| formula | system | method | remark | result |
|---|---|---|---|---|
| otherwise H-covered Ge(001)-2×1, with its top layer of Si | reaction Cl* + H* → HCl(g) (recombinative desorption) at neighbouring atoms of two dimers in one row (Si-Cl and Si-H), 2.56 nm² cell | HSE06-D3(BJ)//r²SCAN+rVV10 | r2SCAN+rVV10 missed its lab check on barriers; a state with two lone dangling bonds may have a lower, spin-polarized form; the saddle may be that of another motion | activation energy 2.88 eV; E_b,rev referenced to the adsorbed products 0.00 eV; max(E_j − E_i) over all states i and later states j of the reaction path, including the desorbed state 3.14 eV |
| amorphous SiO2 surface with an OH density of 4.1 nm⁻² | reaction O-[C4H12NSi]* + Hf(OiPr)4 → O-Hf(OiPr)3* + [C4H12NSi]OiPr (Hf(OiPr)4 = tetraisopropoxohafnium) at a full inhibitor layer of bis(dimethylamino)dimethylsilane (bound by SiMe2(NMe2)2 + H* → SiC4H12N* + C2H7N; 2.1 per nm²), less one molecule per cell,, 1.45 nm² periodic slab model | r²SCAN+rVV10 | not checked against measurements; an unconfirmed saddle; crowded by its periodic images; one patch of a glass that a learned potential made; the reference layer relaxed to a lower form; the slab has a lower form | barrier height measured from the adsorbed state 1.51 eV |
| (2×1)-reconstructed Si(100) carrying one H on every dimer atom | etch step (*Si)2(*SiH)SiH + H2O(g) + NH3(g) → (*Si)2(*SiH)Si(OH) + H2(g) + NH3(g) (H2O replacing H, with NH3 as the proton's relay), in-plane supercell area: 1.18 nm2 | ωB97M-V//r²SCAN+rVV10 with a CCSD(T) cluster correction | r2SCAN+rVV10 missed its lab check on barriers; the saddle may be that of another motion | barrier height measured from the adsorbed state 0.99 eV; transition-state energy vs. reactants at infinite separation 0.32 eV; reverse barrier height referenced to the adsorbed products 1.29 eV; largest cumulative energy rise from any state to a later one on the reaction and desorption pathway 1.05 eV |
| β-Si3N4(0001) without adsorbates | reaction Hf(NMe2)3* → Hf(NMe2)2* + NMe2* (further dissociation; following Hf(NMe2)4 → Hf(NMe2)3* + NMe2*; the grafted Hf is bonded to one N of the surface), 1.50 nm² simulation cell | RPBE//r²SCAN+rVV10 | not checked against measurements; a lower path may exist; other bonds change too | ΔE‡ (from the start of the path) 2.70 eV; reverse reaction barrier 2.13 eV; energetic span δE, max(E_j − E_i) with state j after state i 2.81 eV |